Ga2Pt9Ta [P4/mmm, #123]
functional: r²SCAN
zz component of the Ta electric-field-gradient tensor in its principal axis system: 0.25 ×10²¹ V/m²
absolute value of eQV_zz/h at the tantalum nucleus: 19.2 MHz
highest nuclear quadrupole resonance frequency of tantalum: 4.11 MHz

AgIrF6 [R-3]
functional: r²SCAN
zz component of the Ir electric-field-gradient tensor in its principal axis system: 36.0 ×10²¹ V/m²
electric field gradient asymmetry η at the iridium nucleus: 0.15
absolute value of eQV_zz/h at the iridium nucleus: 711 MHz
highest nuclear quadrupole resonance frequency of iridium: 357 MHz

Cs4IrO4 [C2/m, #12]
functional: r²SCAN
zz component of the Ir electric-field-gradient tensor in its principal axis system: 53.0 ×10²¹ V/m²
electric field gradient asymmetry η at the iridium nucleus: 0.00
absolute value of eQV_zz/h at the iridium nucleus: 1045 MHz
highest nuclear quadrupole resonance frequency of iridium: 523 MHz

Al3Au4Hf [R-3m, #166]
functional: r²SCAN
zz component of the Hf electric-field-gradient tensor in its principal axis system: 1.22 ×10²¹ V/m²
absolute value of eQV_zz/h at the hafnium nucleus: 99.8 MHz
highest nuclear quadrupole resonance frequency of hafnium: 21.4 MHz

GeInPt [C2/m, #12]
functional: r²SCAN
zz component of the Pt electric-field-gradient tensor in its principal axis system: 9.80 ×10²¹ V/m²
electric field gradient asymmetry η at the platinum nucleus: 0.46

AlAuY2 [Amm2, #38]
functional: r²SCAN
zz component of the Au electric-field-gradient tensor in its principal axis system: 32.5 ×10²¹ V/m²
electric field gradient asymmetry η at the gold nucleus: 0.03
absolute value of eQV_zz/h at the gold nucleus: 430 MHz
highest nuclear quadrupole resonance frequency of gold: 215 MHz

Br2HgNa2O [Cmcm, #63]
functional: r2SCAN+rVV10
zz component of the Hg electric-field-gradient tensor in its principal axis system: -62.5 ×10²¹ V/m²
electric field gradient asymmetry η at the mercury nucleus: 0.03

IrSiSr [P213, #198]
functional: r²SCAN
zz component of the Ir electric-field-gradient tensor in its principal axis system: 25.9 ×10²¹ V/m²
electric field gradient asymmetry η at the iridium nucleus: 0.00

AuGa3Mg3Pt2 [P-62m, #189]
functional: r²SCAN
zz component of the Au electric-field-gradient tensor in its principal axis system: 24.1 ×10²¹ V/m²
electric field gradient asymmetry η at the gold nucleus: 0.00
absolute value of eQV_zz/h at the gold nucleus: 319 MHz
highest nuclear quadrupole resonance frequency of gold: 160 MHz

Al3CoHf2Ir2Zr [Amm2, #38]
functional: r²SCAN
zz component of the Hf electric-field-gradient tensor in its principal axis system: 15.4 ×10²¹ V/m²
electric field gradient asymmetry η at the hafnium nucleus: 0.02
absolute value of eQV_zz/h at the hafnium nucleus: 1256 MHz
highest nuclear quadrupole resonance frequency of hafnium: 269 MHz

Y6IrSe5 [C2/m]
functional: r²SCAN
zz component of the Ir electric-field-gradient tensor in its principal axis system: 16.9 ×10²¹ V/m²
electric field gradient asymmetry η at the iridium nucleus: 0.52
absolute value of eQV_zz/h at the iridium nucleus: 334 MHz
highest nuclear quadrupole resonance frequency of iridium: 174 MHz

AuGa12Zn6 [R-3, #148]
functional: r²SCAN
zz component of the Au electric-field-gradient tensor in its principal axis system: 25.5 ×10²¹ V/m²
electric field gradient asymmetry η at the gold nucleus: 0.00
absolute value of eQV_zz/h at the gold nucleus: 337 MHz
highest nuclear quadrupole resonance frequency of gold: 169 MHz

AgPtRh [P4/nmm, #129]
functional: r²SCAN
zz component of the Pt electric-field-gradient tensor in its principal axis system: 3.07 ×10²¹ V/m²
electric field gradient asymmetry η at the platinum nucleus: 0.00

Ag2AlAu [I4/mmm, #139]
functional: r²SCAN
zz component of the Ag electric-field-gradient tensor in its principal axis system: -0.05 ×10²¹ V/m²
zz component of the Au electric-field-gradient tensor in its principal axis system: -14.0 ×10²¹ V/m²
electric field gradient asymmetry η at the gold nucleus: 0.00
absolute value of eQV_zz/h at the gold nucleus: 185 MHz
highest nuclear quadrupole resonance frequency of gold: 92.4 MHz

MgPt2V [P4/mmm, #123]
functional: r²SCAN
zz component of the Pt electric-field-gradient tensor in its principal axis system: 11.8 ×10²¹ V/m²
electric field gradient asymmetry η at the platinum nucleus: 0.38

CaSc2Pt2 [I4/mmm]
functional: r²SCAN
zz component of the Pt electric-field-gradient tensor in its principal axis system: -27.4 ×10²¹ V/m²
electric field gradient asymmetry η at the platinum nucleus: 0.00

AuCs2CuF8 [Immm, #71]
functional: r2SCAN+U
zz component of the Au electric-field-gradient tensor in its principal axis system: -13.3 ×10²¹ V/m²
electric field gradient asymmetry η at the gold nucleus: 0.31
absolute value of eQV_zz/h at the gold nucleus: 175 MHz
highest nuclear quadrupole resonance frequency of gold: 89.0 MHz

Au2GeLaZn [I-4m2, #119]
functional: r²SCAN
zz component of the Au electric-field-gradient tensor in its principal axis system: 11.6 ×10²¹ V/m²
electric field gradient asymmetry η at the gold nucleus: 0.17

Cu2AuSiSe4 [I-42m]
functional: r²SCAN
zz component of the Au electric-field-gradient tensor in its principal axis system: 10.1 ×10²¹ V/m²
electric field gradient asymmetry η at the gold nucleus: 0.00

Sb4Sc3Ti [Cmmm, #65]
functional: r²SCAN
zz component of the Ti electric-field-gradient tensor in its principal axis system: 2.60 ×10²¹ V/m²
electric field gradient asymmetry η at the titanium nucleus: 0.75
absolute value of eQV_zz/h at the titanium nucleus: 15.5 MHz
highest nuclear quadrupole resonance frequency of titanium: 3.13 MHz

AuNNb2 [Cmcm, #63]
functional: r²SCAN
zz component of the Au electric-field-gradient tensor in its principal axis system: 24.1 ×10²¹ V/m²
electric field gradient asymmetry η at the gold nucleus: 0.34
absolute value of eQV_zz/h at the gold nucleus: 318 MHz
highest nuclear quadrupole resonance frequency of gold: 162 MHz

InPd5Sr12 [Immm, #71]
functional: r²SCAN
zz component of the In electric-field-gradient tensor in its principal axis system: -4.98 ×10²¹ V/m²
electric field gradient asymmetry η at the indium nucleus: 0.82
absolute value of eQV_zz/h at the indium nucleus: 92.9 MHz
highest nuclear quadrupole resonance frequency of indium: 14.6 MHz

AuPd3Sr4 [Pmm2, #25]
functional: r²SCAN
zz component of the Au electric-field-gradient tensor in its principal axis system: 21.2 ×10²¹ V/m²
electric field gradient asymmetry η at the gold nucleus: 0.26
absolute value of eQV_zz/h at the gold nucleus: 281 MHz
highest nuclear quadrupole resonance frequency of gold: 142 MHz

ClHg2P3 [C2/c, #15]
functional: r²SCAN
zz component of the Hg electric-field-gradient tensor in its principal axis system: -57.6 ×10²¹ V/m²
electric field gradient asymmetry η at the mercury nucleus: 0.12
absolute value of eQV_zz/h at the mercury nucleus: 539 MHz
highest nuclear quadrupole resonance frequency of mercury: 270 MHz

Au2CaSc [P4/mmm, #123]
functional: r²SCAN
zz component of the Au electric-field-gradient tensor in its principal axis system: -17.2 ×10²¹ V/m²
electric field gradient asymmetry η at the gold nucleus: 0.87
absolute value of eQV_zz/h at the gold nucleus: 227 MHz
highest nuclear quadrupole resonance frequency of gold: 127 MHz

Ca2AuGe2Si [Fmmm]
functional: r²SCAN
zz component of the Au electric-field-gradient tensor in its principal axis system: 30.1 ×10²¹ V/m²
electric field gradient asymmetry η at the gold nucleus: 0.27
absolute value of eQV_zz/h at the gold nucleus: 398 MHz
highest nuclear quadrupole resonance frequency of gold: 202 MHz
electric field gradient asymmetry η at the germanium nucleus: 0.13

Au2BaSe4Sn [C2221, #20]
functional: r2SCAN+rVV10
zz component of the Au electric-field-gradient tensor in its principal axis system: -41.2 ×10²¹ V/m²
electric field gradient asymmetry η at the gold nucleus: 0.20

La8IrGa2 [C2/m]
functional: r²SCAN
zz component of the Ir electric-field-gradient tensor in its principal axis system: -9.98 ×10²¹ V/m²
electric field gradient asymmetry η at the iridium nucleus: 0.03
absolute value of eQV_zz/h at the iridium nucleus: 197 MHz
highest nuclear quadrupole resonance frequency of iridium: 98.5 MHz

IrPdY2 [P4/mmm, #123]
functional: r²SCAN
zz component of the Ir electric-field-gradient tensor in its principal axis system: -4.00 ×10²¹ V/m²
electric field gradient asymmetry η at the iridium nucleus: 0.00
absolute value of eQV_zz/h at the iridium nucleus: 78.9 MHz
highest nuclear quadrupole resonance frequency of iridium: 39.4 MHz

Ni2Pd5Au5 [C2/m]
functional: r²SCAN
zz component of the Ni electric-field-gradient tensor in its principal axis system: -3.87 ×10²¹ V/m²
electric field gradient asymmetry η at the nickel nucleus: 0.18
absolute value of eQV_zz/h at the nickel nucleus: 15.1 MHz
highest nuclear quadrupole resonance frequency of nickel: 7.62 MHz

CrPt2V [Cmmm, #65]
functional: r²SCAN
zz component of the Pt electric-field-gradient tensor in its principal axis system: 3.54 ×10²¹ V/m²
electric field gradient asymmetry η at the platinum nucleus: 0.04

Al4IrLa [Pmma, #51]
functional: r²SCAN
zz component of the Ir electric-field-gradient tensor in its principal axis system: -11.5 ×10²¹ V/m²
electric field gradient asymmetry η at the iridium nucleus: 0.07